First-principles data

crystal & space group & system & functional & remark & formation energy E$_f$ [eV] \\
\hline
BSF & P21/m & neutral F vacancy, 24-atom cell, from the pure elements & SevenNet-l3i5 (machine-learned potential) & doubtful: it includes the strain energy of another functional's geometry & 4.49 \\
InAlPSb & Cm & neutral Al vacancy (site 3 of 4), 32-atom cell, from the pure elements & PBEsol & - & 2.32 \\
Sc$_2$InHf$_2$N$_5$ & C2/m & neutral O at an interstitial site, relative to the pure elements, supercell of 30 atoms & MACE-MPA-0 (machine-learned potential) & - & -1.08 \\
AgPS$_4$ & P$\bar{1}$ & neutral S-site vacancy (site 2 of 4), relative to the pure elements, supercell of 36 atoms & LDA & doubtful: it includes the strain energy of another functional's geometry & 1.17 \\
CsVP$_2$S$_7$ & C2 & neutral S-site vacancy (site 4 of 4), relative to the pure elements, supercell of 33 atoms & r2SCAN+D3(BJ) & doubtful: it includes the strain energy of another functional's geometry & 1.57 \\
Ag$_2$P$_2$O$_7$ & C2/m & neutral O-site vacancy (site 2 of 3), relative to the pure elements, supercell of 33 atoms & PBEsol & - & 3.03 \\
Ge$_7$SSe$_5$Te & Cm & neutral Ge self-interstitial, relative to the pure elements, supercell of 42 atoms & PBEsol & - & 1.92 \\
rock salt scandium nitride & - & neutral Sc-site vacancy, Sc-rich case, periodic cell with 32 atoms & PET-OMat-S (machine-learned potential) & - & 8.94 \\
FeAl$_3$Si$_2$ & I4cm & neutral Fe-site vacancy, relative to the pure elements, supercell of 24 atoms & SevenNet-l3i5 (machine-learned potential) & - & 2.54 \\
Sc$_3$Rh$_4$Cu & R$\bar{3}$m & neutral Sc-on-Rh antisite defect (14-fold site), relative to the pure elements, supercell of 32 atoms & vdW-DF2 & doubtful: it includes the strain energy of another functional's geometry & 2.44 \\
La$_2$Ir$_4$GaSi$_3$ & P$\bar{4}$m2 & neutral Ir-site vacancy (site 2 of 3), relative to the pure elements, supercell of 30 atoms & mBEEF & doubtful: it includes the strain energy of another functional's geometry & 2.52 \\
La$_3$Ir$_3$Ga$_2$ & P2$_1$/m & neutral Ir-site vacancy (8-fold site), relative to the pure elements, supercell of 32 atoms & r2SCAN+SOC & doubtful: it includes the strain energy of another functional's geometry & 1.26 \\
LaSc$_2$Ga$_2$ & I4/mmm & neutral Ga-on-La antisite defect, relative to the pure elements, supercell of 25 atoms & MACE-MPA-0 (machine-learned potential) & - & 2.28 \\
Fe$_2$Ir$_9$Rh & P4/mmm & neutral Ir-on-Fe antisite defect, relative to the pure elements, supercell of 48 atoms & MACE-MPA-0 (machine-learned potential) & - & 0.09 \\
Fe4Co3NiB4 & Amm2 & neutral Co vacancy (next to 4 B, 4 Co, 4 Fe and 3 Ni), 36-atom cell, from the pure elements & r²SCAN & - & 1.76 \\
La$_2$Pt$_3$NiAl$_4$ & P$\bar{4}$m2 & neutral Pt self-interstitial, relative to the pure elements, supercell of 30 atoms & SCAN+rVV10 & doubtful: it includes the strain energy of another functional's geometry & -1.22 \\
elpasolite-type K$_2$LiFeF$_6$ & - & neutral Fe-site vacancy, relative to the pure elements, supercell of 40 atoms & r²SCAN & doubtful & 11.20 \\
ordered InAs$_{0.25}$Sb$_{0.75}$ & P$\bar{1}$ & neutral In-on-Sb antisite defect (site 1 of 2), relative to the pure elements, supercell of 32 atoms & r²SCAN & - & 0.00 \\
cubic Ba2ScRuO6 (barium scandium ruthenium oxide) & Fm-3m & neutral Sc interstitial, 30-atom supercell, referenced to the pure elements & MACE-MPA-0 (machine-learned potential) & not the ground state & -1.04 \\
Ni$_5$InTe & P4/mmm & neutral In-site vacancy, relative to the pure elements, supercell of 28 atoms & r²SCAN & - & 2.58 \\
BaPt$_3$ & C2/m & neutral Pt-site vacancy (site 3 of 3), Pt-rich case, periodic cell with 36 atoms & BEEF-vdW & doubtful: it includes the strain energy of another functional's geometry & 1.43 \\
Pb6S3Se2Te & P-3m1 & neutral Te-on-Se antisite, 36-atom cell, from the pure elements & HSE06 & - & 0.44 \\
Pb8S4SeTe3 & P-1 & neutral Pb-on-S antisite (site 1 of 2), 32-atom cell, from the pure elements & PET-OMAD-S (machine-learned potential) & - & 2.31 \\
ordered BaIn$_{3.5}$Al$_{0.5}$ & P$\bar{4}$m2 & neutral Ba-site vacancy, relative to the pure elements, supercell of 30 atoms & HSE06 & doubtful: it includes the strain energy of another functional's geometry & 2.99 \\
Fe3Ir13 & Amm2 & neutral Ir vacancy (site 2 of 7), 32-atom cell, Ir-rich & r2SCAN+rVV10 & doubtful: it includes the strain energy of another functional's geometry & 2.36 \\
Sr$_2$CdO$_3$ & Imm2 & neutral Cd-site vacancy, relative to the pure elements, supercell of 30 atoms & MACE-MPA-0 (machine-learned potential) & - & 2.58 \\
YSc7 & Fm-3m & neutral O interstitial, 32-atom cell, Y-rich & HSE06 & doubtful: it includes the strain energy of another functional's geometry & -6.22 \\
Y$_2$IrNi$_3$Ga$_4$ & P$\bar{4}$m2 & neutral Ga-on-Y antisite defect, relative to the pure elements, supercell of 30 atoms & LDA & doubtful: it includes the strain energy of another functional's geometry & 3.24 \\
Pd8Ga2Ge & Immm & neutral Pd vacancy (next to 2 Ga, 2 Ge and 7 Pd), 33-atom cell, from the pure elements & SevenNet-l3i5 (machine-learned potential) & - & 0.73 \\
La$_2$RhPtP$_2$ & P3m1 & neutral La-site vacancy, relative to the pure elements, supercell of 54 atoms & PET-MAD-S 1.6 (machine-learned potential) & - & 4.44 \\
VMo$_2$NbS$_8$ & Cm & neutral vanadium-on-Mo antisite defect (site 1 of 2), relative to the pure elements, supercell of 24 atoms & rVV10 & - & -0.02 \\
Sr$_2$PtI & P2$_1$/m & neutral Sr-site vacancy (7-fold site), relative to the pure elements, supercell of 32 atoms & LDA & doubtful: it includes the strain energy of another functional's geometry & 2.65 \\